BEEF-vdW on rev-vdW-DF2 geometries run on unmodified gold (111), ordered monolayer of the thiol C6H5F9S (R-SH → RS* + ½ H2, R = 1H,1H,2H,2H-perfluorohexyl), 3.43 molecules per square nanometre, with 1 in the computational cell (remark: not checked against measurements; without the herringbone reconstruction) finished: work function of the unfunctionalized surface = 5.37 eV
r2SCAN run on wurtzite gallium mononitride in P63mc, No. 186, Si–Li defect pair (Si_Ga–Li_Ga), charge 0, Cs symmetry, local vibrational mode: the 10th highest of 11, in a phonon gap (remark: its lab check passed, but had no case like this) finished: harmonic frequency shift on replacing the defect's ⁷Li with ⁶Li = 9.1 cm^-1
HSE06 run on interstitial oxygen near the interface between amorphous HfO2 and the underlying amorphous InGa3Zn2O8, 0.1 Å into amorphous HfO2 from interface 2, bonded to 1 In + 2 O at charge +2 and to 2 Ga + 1 In + 1 Zn at charge -2 (remark: one site in one model; its depth differs with its charge) finished: net spin magnetic moment in charge state +2 = 0.00 Bohr magnetons, nearest-neighbor distance of the O atom, to O, charge state +2 = 1.378 Å, net atomic charge on the O atom from IAO population analysis, charge state +2 = 0.01 e
r²SCAN+rVV10//rev-vdW-DF2 run on the reaction HI* → H* + I* on Mo(110) precovered with 4.5 N(CH3)2 per nm², 1.12 nm² cell (remark: the same calculation in rev-vdW-DF2 missed its lab check on clean surfaces' barriers; the layer rearranges into a higher form than its reference, and a lower one may exist; the clean surface was searched harder than the layer; the saddle is mainly another motion than the bond's breaking; the clean surface's value is doubtful) finished: ETS(covered) − ETS(clean), both relative to the gas phase = 0.76 eV
HSE06 run on HfZrO4 in Cmmm, Re on Hf's site, with the pure elements as reservoirs (remark: a hybrid suits this metal reservoir poorly; not checked against measurements) finished: defect formation energy of the -1 charge state for EF at the valence band edge = 11.46 eV, defect formation energy of the -2 charge state for EF at the valence band edge = 16.48 eV, defect formation energy of the -3 charge state for EF at the valence band edge = 21.74 eV
PBEsol ΔSCF on r²SCAN+rVV10 geometries run on hydroxylated wurtzite ZnO(0001), with 5.6 bridging OH per nm², C atom (in C9H21O3Ti; bonded to H, O and 2 C; C-O 1.41 Å, C-C 1.52 Å; one of 2 alike) of the adsorbed product of the step O-H* + Ti(OiPr)4 → O-Ti(OiPr)3* + iPrOH, coverage 0.92 per nm² (remark: not checked against measurements; the slab has an unscreened polarization field; the product may have lower forms) finished: core-level C 1s binding-energy shift (relative to C bonded to H, O and 2 C in gaseous Ti(OiPr)4) = -2.71 eV
LAK on r²SCAN geometries run on amorphous In2O3, O atom (bonded to 4 In at 2.12 to 2.20 Å), defect-free, quenched sample 5 (remark: such values missed their lab check; a learned potential made the glass) finished: ¹⁷O quadrupole coupling constant (C_Q) = -2.25 MHz
transition-state theory with Eckart tunneling on PBE0-D3(BJ)//ωB97X-D3(BJ) run on gas-phase ligand exchange MoCp2Cl2 + Al(CH3)3 → Mo(CH3)Cp2Cl + Al(CH3)2Cl (remark: not checked against measurements; spin-contaminated; a far lower saddle may exist; another path may be far faster) finished: log₁₀ of the second-order rate constant (cm³ molecule⁻¹ s⁻¹) in the infinite-pressure limit at 100 °C = -19.4, log₁₀ of the second-order rate constant (cm³ molecule⁻¹ s⁻¹) in the infinite-pressure limit at 200 °C = -18.6, log₁₀ of the second-order rate constant (cm³ molecule⁻¹ s⁻¹) in the infinite-pressure limit at 300 °C = -18.1, log₁₀ of the second-order rate constant (cm³ molecule⁻¹ s⁻¹) in the infinite-pressure limit at 400 °C = -17.7
G0W0@ωB97X-D3(BJ)//ωB97X-D3(BJ) run on gaseous SiH(NiPr2), name: (diisopropylamido)hydridosilicon finished: binding energy of occupied level 7 counted down from the HOMO, degenerate levels counted once = 13.2 eV, binding energy of occupied level 8 counted down from the HOMO, degenerate levels counted once = 13.8 eV, binding energy of occupied level 9 counted down from the HOMO, degenerate levels counted once = 14.4 eV, binding energy of occupied level 10 counted down from the HOMO, degenerate levels counted once = 14.5 eV, binding energy of occupied level 11 counted down from the HOMO, degenerate levels counted once = 15.0 eV, binding energy of occupied level 12 counted down from the HOMO, degenerate levels counted once = 15.3 eV
optB88-vdW//rev-vdW-DF2 run on reaction Ta((CH3)3CN)(HN(CH3)2)N* → Ta((CH3)3CN)N* + HN(CH3)2* on N-terminated ε-TaN(10-11) (remark: the same calculation in rev-vdW-DF2 missed its lab check; the barrier may be far too high, as the path may not begin at the reactant's lowest pose; the saddle is mainly another motion than the bond's breaking) finished: activation energy from the adsorbed reactant = 1.32 eV
HSE06 run on m-hafnium dioxide, Lu-for-Hf substitution (Lu_Hf), charge 0, spin 1/2, about C1 symmetry, nucleus: Hf with 7 O at 2.04 to 2.20 Å, 2.11 Å from the atom with the most spin (remark: a lower, rearranged state exists) finished: ∫(ρ↑ − ρ↓) dV over the atom's Voronoi cell = -0.015 electrons, s-orbital spin population in the atom's PAW sphere = -0.001 electrons, PAW-sphere p spin population of the atom = -0.001 electrons, d-projected spin magnetization within the atom's PAW sphere = -0.016 electrons
optB88-vdW//rev-vdW-DF2 run on the reaction Ni(CH2CHCH2)(Cp)* → Ni(cyclo[CCHCHCHCH])(CH2CHCH2)* + H* on Si-terminated NiSi2(111) precovered with 5.2 CH3 per nm², 1.15 nm² cell (remark: the same calculation in rev-vdW-DF2 missed its lab check on clean surfaces' barriers; only an estimate, as no saddle converged) finished: activation energy from the adsorbed reactant = 0.93 eV, transition-state energy referenced to the vapour-phase reactant = 0.03 eV, ETS(covered) − ETS(clean), both relative to the gas phase = 0.85 eV
rev-vdW-DF2 run on elementary step Rh(hfac)(CO)2* → Rh(hfac)(CO)* + CO* on Zn-precovered Rh(111) (15.9 Zn/nm²), 1.57 nm² cell, hfac: hexafluoroacetylacetonate (remark: the barrier may be too high, as the path starts above the reactants' lowest state) finished: Rh-C separation at the saddle point for the dissociating bond = 2.95 Å, imaginary frequency of the transition state (magnitude, rigid slab) = 38 cm^-1, Q_ads^TS (Bader, net) = -0.91 e, ZPE difference between transition state and initial state = -0.04 eV
HSE06 ΔSCF on r²SCAN geometries run on amorphous ternary oxide containing indium and gallium in a mole ratio of 1 to 1, random atom, undefected (remark: not checked against measurements; a learned potential made the glass) finished: avg. ΔBE(Ga 2p) (16 sites, vs. mean Ga BE of the defect-free film) = -0.04 eV, Ga 2p core-level binding energy shift relative to the Ga average in the defect-free film (minimum over 16 sites) = -0.41 eV, XPS binding-energy shift of Ga 2p from the gallium average in the defect-free film (highest value among 16 sites) = 0.30 eV, 1-standard-deviation spread of the Ga 2p XPS chemical shift over 16 sites = 0.22 eV, avg. ΔBE(Ga 2p) (9 sites bonded to 4 O, vs. mean Ga BE of the defect-free film) = 0.05 eV, avg. ΔBE(Ga 2p) (6 sites bonded to 5 O, vs. mean Ga BE of the defect-free film) = -0.14 eV
LAK on r²SCAN geometries run on amorphous 2:1:3 indium-gallium-zinc oxide, Ga atom (bonded to 4 O; 3.76 Å from the defect) at an O vacancy holding one H (charge -1; as H on metal; the missing O was bonded to 2 In and 1 Ga; nearest metals In at 1.9 Å, Ga at 1.9 Å, In at 2.4 Å, Zn at 2.6 Å and Zn at 3.3 Å) (remark: such values missed their lab check; a learned potential made the glass; it may ionize in a larger cell; metals trap two of the electrons, and in HSE06 such forms are almost never as stable as charge +1) finished: ⁷¹Ga quadrupolar coupling constant C_Q = 18.2 MHz
r2SCAN run on amorphous ternary oxide containing gallium and zinc in a mole ratio of 5 to 1, O atom (bonded to 2 Ga and 1 Zn; 2.79 Å from the defect) at an O vacancy (charge 0; the missing O was bonded to 3 Ga; nearest metals Ga at 1.3 Å, Ga at 1.4 Å, Ga at 3.0 Å, Ga at 3.2 Å and Ga at 3.5 Å) (remark: such values missed their lab check; a learned potential made the glass; includes a lasting rearrangement of the glass) finished: ¹⁷O quadrupole coupling constant (C_Q) = -5.64 MHz, asymmetry parameter η of the electric field gradient tensor = 0.52
r2SCAN run on monoclinic ZrO2 in P21/c, Cl on O's site next to F on O's site, charge 0, on the O site with 3 Zr at 2.05 to 2.16 Å (remark: such values missed their lab check) finished: O 1s EB(defective) − EB(pristine) in the initial-state picture for an atom 2.4 Å from the defect centre = 0.29 eV, O 1s EB(defective) − EB(pristine) in the initial-state picture for an atom 2.6 Å from the defect centre = 0.14 eV, O 1s EB(defective) − EB(pristine) in the initial-state picture for an atom 2.8 Å from the defect centre = 0.10 eV, O 1s EB(defective) − EB(pristine) in the initial-state picture for an atom 3.0 Å from the defect centre = 0.20 eV, O 1s EB(defective) − EB(pristine) in the initial-state picture for an atom 3.3 Å from the defect centre = 0.10 eV, O 1s EB(defective) − EB(pristine) in the initial-state picture for an atom 3.5 Å from the defect centre = -0.11 eV
HSE06 ΔSCF on r²SCAN+rVV10 geometries run on a-SiO2 (4.1 F/nm²), N atom (bonded to 2 C and Mo, and to Si of the surface) of intact adsorbed Mo(NtBu)2(NMe2)2, at a coverage of 0.69/nm² (remark: not checked against measurements; one small patch, and a learned potential made the glass; the surface is metastable, as it has a lower form) finished: N 1s core-level shift (CLS) vs. N bonded to 2 C and Mo in gas-phase Mo(NtBu)2(NMe2)2 = 1.93 eV
rev-vdW-DF2 run on IrF6 on the Al/Ir-terminated (110) surface of IrAl at an initial CH3 coverage of 6.8 nm⁻², A = 1.02 nm² (remark: an adsorbed state may be short-lived) finished: net Bader charge of the adsorbate = -2.31 e, work function change upon adsorption, ΔΦ = 1.59 eV, highest harmonic vibrational frequency of the adsorbate = 617 cm^-1
PBEsol on HSE06 geometries run on 2H-aluminium nitride, Zr–Mg defect pair (Zr_Al–Mg_Al), charge +1, spin 1/2, about Cs symmetry, nucleus: Al with 4 N at 1.87 to 1.91 Å, 1.91 Å from the atom with the most spin, mean of 2 alike (remark: the isotropic part lacks core polarization) finished: isotropic hyperfine parameter a for ²⁷Al = -16.0 MHz, axial part b of the aluminum-27 hyperfine interaction (A∥ = A_iso + 2b) = 0.51 MHz
LAK on r²SCAN geometries run on amorphous ternary oxide containing gallium and zinc in a mole ratio of 2 to 1, O atom (bonded to 3 Ga; to 2 Ga and 1 Zn without the defect; 3.57 Å from the defect) at an O vacancy holding one H (charge +1; as H on metal; the missing O was bonded to 2 Ga and 1 Zn; nearest metals Ga at 1.7 Å, Zn at 3.0 Å, Ga at 3.0 Å, Ga at 3.2 Å and Ga at 3.5 Å) (remark: such values missed their lab check; a learned potential made the glass; includes a lasting rearrangement of the glass) finished: ¹⁷O quadrupole coupling constant (C_Q) = 4.93 MHz
r²SCAN on r²SCAN+rVV10 geometries run on bare Pd(111), Cl atom (in Cl3Si; bonded to Si, and to Pd of the surface) of reacted SiCl4 (split into Cl3Si (on Pd) and Cl (on Pd)), coverage 0.95 per nm² (remark: other products may be lower) finished: Bader atomic charge q(Cl) in the electronic ground state = -0.63 e, Bader charge of Cl with the core hole (hole charge included) = -0.05 e, extra electrons in the adsorbate's Bader volumes with the core hole relative to the ground state (overestimate of charge transfer) = 0.62
harmonic transition-state theory on r²SCAN+rVV10//rev-vdW-DF2 run on reaction Ru(Me-amd)2(CO)2* → Ru(CH3NC(CH3)NCH2)(Me-amd)(CO)2* + H* on Ru(10-15) precovered with 5.9 CH3 per nm², 1.69 nm² cell, Me-amd: N,N'-dimethylacetamidinate (remark: the same calculation in rev-vdW-DF2 missed its lab check on clean surfaces' barriers; the layer rearranges into a higher form than its reference, and a lower one may exist; the search may have missed a lower arrangement of the layer; may be too fast, as any rise to the separated fragments isn't counted) finished: log10(k1/s⁻¹), forward step, T = 200 °C = 2.3, log10(k1/s⁻¹), forward step, T = 300 °C = 4.3, log10(k1/s⁻¹), forward step, T = 400 °C = 5.7, log10(reaction probability per collision from the gas) at 300 °C, site blocking by the layer ignored = -0.3
RPBE on rescaled r²SCAN geometries run on TaAs in I41md, free-standing 2.34 nm thick (001) film, 16 atomic layers, unlike faces with the top one Ta-terminated (remark: this method missed its lab check on elements' work functions; the relaxation wasn't fully converged) finished: work function Φ averaged over both faces = 4.46 eV
r²SCAN+rVV10 run on otherwise H-covered Si(110), band of the Si-H stretch of SiH bonded to three Si (4 modes per cell) beside the reacting site before the step SnCl4(g) → SnCl3* + Cl* (at two bonded surface atoms (bare Si and bare Si)), 1.3 nm² cell (remark: not checked against measurements) finished: IR intensity per cell with the field normal to the surface = 39 km/mol
r2SCAN run on amorphous ternary oxide containing indium and gallium in a mole ratio of 1 to 2, Ga atom (bonded to 4 O; 3.57 Å from the defect) at interstitial H (charge -1; as H on metal; nearest metals Ga at 1.7 Å, In at 2.1 Å, Ga at 2.5 Å, Ga at 3.1 Å and Ga at 3.4 Å) (remark: not checked against measurements; a learned potential made the glass; usually not the lowest form at this charge; without the cell's charged background, about 0.2 eV higher per unit of positive charge; with the core hole its sign may differ) finished: ΔEB(Ga 1s, initial state) with respect to the pristine-film Ga average = 0.02 eV, initial-state Ga 1s core-level shift (CLS) from the same atom's binding energy in the pristine structure = -0.02 eV
BEEF-vdW on rev-vdW-DF2 geometries run on bare WC(0001), ending in W, ordered monolayer of the thiol C18H38S (R-SH → RS* + ½ H2, R = octadecyl), 4.55 molecules per square nanometre, with 1 in the computational cell (remark: this kind of calculation missed its lab check; such changes were mostly too negative) finished: Φ_coated − Φ_uncoated = -2.22 eV
optB88-vdW//rev-vdW-DF2 run on Ir(MeCp)(chd) adsorbed on Ir(211) precovered with 7.7 NH per nm², 1.82 nm² cell, chd: 1,3-cyclohexadiene (remark: the same calculation in rev-vdW-DF2 missed its lab check on clean surfaces; an adsorbate's ring lies on the surface, and has nearly left its metal; an adsorbed state may be short-lived; it binds differently on the clean surface) finished: shift in adsorption energy vs. the clean surface (positive if weaker) = 2.95 eV
CCSD(T)//ωB97X-D3(BJ) run on gas-phase dissociative electron attachment e⁻ + PtCp(OH) → PtCp + OH⁻ (remark: not checked against measurements) finished: thermodynamic threshold energy at 0 K = 2.18 eV
r2SCAN run on CuAu-I GaAlAs2, Ba-for-Al substitution (Ba_Al), ordered phase of the alloy (remark: this charge state isn't settled) finished: nearest-neighbor Ba-As distance (charge state +1) = 2.87 Å, off-centre displacement of the Ba atom at charge +1 = 1.07 Å
B3LYP-D4/C-PCM run on fourth intermediate in the aqueous cleavage of the Si-N bond of Si(CH3)(NH2)2-NHSiH3 (a cluster model of SiCN) by water (helped by NH3), 3 further explicit waters, etchant at 1 mol/L, associative path; at this point: adduct finished: d(Si–N) for the bond to the leaving group = 2.045 Å, length of the new Si-O bond = 1.612 Å, angle between the newly bound group and the leaving group at the reaction center = 91 °
r²SCAN+rVV10 run on clean W(110) surface after uptake of 1.2 S atoms/nm², reaction S(g) → S(surface), cell area 0.85 nm² (remark: this method missed its lab check) finished: integral reaction energy at this coverage, averaged from zero coverage = -6.52 eV